First-principles data

With r²SCAN + T-matrix and Boltzmann transport, we obtain for La on In's site in ZnInGaO4 [R3m] (ordered model, neutral, 1e20 defects/cm³) (remark: this method missed its lab check; the real, disordered material conducts heat much less well) a mean phonon scattering rate at 1.5 THz due solely to defect-induced IFC changes of 2.5 ns⁻¹ and a mean phonon scattering rate at 2 THz due solely to defect-induced IFC changes of 13 ns⁻¹.
With r²SCAN + T-matrix and Boltzmann transport, we obtain for Mn replacing C in 4H-carborundum (4H polytype, quasi-cubic (k) C site, charge +1, 2 unpaired electrons, Mn relaxed off the site, like an interstitial beside a vacancy, no free-carrier scattering, 1e20 defects/cm³) (remark: this method missed its lab check on dopants that give free carriers; the defect's scattering is probably a little low; leaves out scattering by the defect's spin or reorientation) a mean phonon scattering rate at 2 THz due solely to defect-induced IFC changes of 0.32 ns⁻¹, a mean phonon scattering rate at 3 THz due solely to defect-induced IFC changes of 1.8 ns⁻¹, a mean phonon scattering rate at 4 THz due solely to defect-induced IFC changes of 6.6 ns⁻¹, a mean phonon scattering rate at 6 THz due solely to defect-induced IFC changes of 72 ns⁻¹, a mean phonon scattering rate at 8 THz due solely to defect-induced IFC changes of 220 ns⁻¹ and a mean phonon scattering rate at 12 THz due solely to defect-induced IFC changes of 150 ns⁻¹.